compound; symmetry; system; method; remark; result
gas-phase channel e⁻ + WOCl4·C4H8O → WOCl4 + C4H8O•⁺ + 2 e⁻; -; thf: tetrahydrofuran; PBE0-D3(BJ)//ωB97X-D3(BJ); not checked against measurements; thermochemical threshold Eth(0 K) 9.88 eV
HfZrO4; Pc; interstitial N, net spin 0 μB at charge +3 and 1 μB at charge +2, in a metastable form at charge +2; HSE06; "the carrier changes its orbital on the way; one vibration describes it poorly; the host also self-traps holes; such barriers missed their lab check, and real ones can be far lower"; classical hole-capture energy barrier from the crossing of the configuration-coordinate curves, initial charge +2 0.07 eV
hexagonal Ti3SiC2; P63/mmc; vacancy-mediated germanium diffusion, substitutional on the Si site, paired with V_Si; PBEsol on r²SCAN geometries; "the same calculation in r2SCAN missed its lab check; diffusion in real samples may be far faster"; diffusion activation energy at the equilibrium vacancy concentration, bulk Si reference 3.24 eV
MgZn3Se4; P-43m; Ir on Mg's site, an ordered alloy; r2SCAN; the spin is unsure; "m_loc(Ir), q = +1, PAW-sphere projection 1.13 Bohr magnetons; m_loc(Ir), q = 0, PAW-sphere projection 1.77 Bohr magnetons; m_loc(Ir), q = -1, PAW-sphere projection 1.27 Bohr magnetons"
HfSiO4; I41/amd; Si on Hf's site next to Ti on Hf's site, charge 0; r2SCAN; "such values missed their lab check; the frozen core may make Si's shifts 10 to 20% too large"; "initial-state Si 2p BE shift vs. pristine bulk (one atom, 2.0 Å from defect center) 2.64 eV; initial-state Si 2p BE shift vs. pristine bulk (one atom, 3.5 Å from defect center) 0.54 eV; initial-state Si 2p BE shift vs. pristine bulk (one atom, 4.0 Å from defect center) 0.41 eV"
gas-phase dissociative ionization e⁻ + VCl3(NHtBu) → VCl2(NHtBu)⁺ + Cl + 2 e⁻; -; -; r²SCAN-D4//ωB97X-D3(BJ); not checked against measurements; thermochemical threshold Eth(0 K) 11.26 eV
the reaction CHNH2* → CNH2* + H* on Mo/Si-terminated tetragonal MoSi2(110); -; -; harmonic transition-state theory on optB88-vdW//rev-vdW-DF2; the same calculation in rev-vdW-DF2 missed its lab check on barriers; "log10(kf/s⁻¹) at 200 °C 9.0; log10(kf/s⁻¹) at 300 °C 9.7; log10(kf/s⁻¹) at 400 °C 10.2; log10 of the reverse reaction rate per site in s⁻¹ at unit coverages and 300 °C 5.8"
α-quartz SiO2; P3221; zirconium–sulfur defect pair (Zr_{Si}–S_{O}), +3 charge state, S = 1/2, symmetry close to C1; DD-PBE0 on HSE06 geometries; -; "integrated spin density summed over all O sites 0.25 electrons; integrated spin density summed over all S sites 0.75 electrons; integrated spin density summed over all Si sites 0.00 electrons; integrated spin density summed over all Zr sites 0.00 electrons"
gas-phase dissociative ionization PdH(hfac) + e⁻ → PdH + hfac⁺ (rearranged) + 2 e⁻; -; hfac: hexafluoroacetylacetonato; r²SCAN-D4//ωB97X-D3(BJ); not checked against measurements; thermochemical threshold Eth(0 K) 13.12 eV
clean germanium (001) surface with a 2×1 reconstruction; -; "reaction NH3(g) → NH2* + H* (dissociative adsorption; NH2 goes to the Ge atom and H to the Sn atom) at the two atoms of one dimer (bare Ge and bare Sn), surface cell area 2.56 nm²"; RPBE//r²SCAN+rVV10; r2SCAN+rVV10 missed its lab check on barriers; "surface reaction barrier from the adsorbed reactant, E_act 1.81 eV; ETS relative to separated reactants 1.15 eV; reverse barrier 1.08 eV"
reaction Co(Cp)* + H* → Co* + CpH* on Co/Si-terminated CoSi2(110); -; -; r²SCAN+rVV10//rev-vdW-DF2; this method puts whole depositions too far uphill; reaction energy relative to isolated adsorbed species, without coadsorbate interactions -0.63 eV
the reaction Ru(cymene)(chd)* → Ru(cyclo[C(C(CH3)2)CHCHC(CH3)CHCH])(chd)* + H* on Ru(0001) precovered with 7.5 O per nm²; -; 1.59 nm² cell, chd: 1,3-cyclohexadiene, cymene: p-cymene; optB88-vdW//rev-vdW-DF2; "the same calculation in rev-vdW-DF2 missed its lab check on clean surfaces' barriers; it binds differently on the clean surface"; ΔETS relative to the clean surface (gas-phase reference for both) 0.62 eV